{"formula": "Ag3In2", "sg": "P-3m1", "xc": "hybrid DFT (HSE06)", "cell volume per atom [A^3/atom]": 21.4}
{"formula": "tetragonal Sc4CAs2", "sg": "I4/mmm", "xc": "DFT (r2SCAN)", "theoretical density [g cm⁻³]": 4.343, "mean distance to the closest neighbouring atom [Å]": 2.361, "length of lattice vector a [Å]": 4.326, "c-axis length [Å]": 13.96, "average nearest-neighbor distance at the 9-coordinate As site [Å]": 2.969}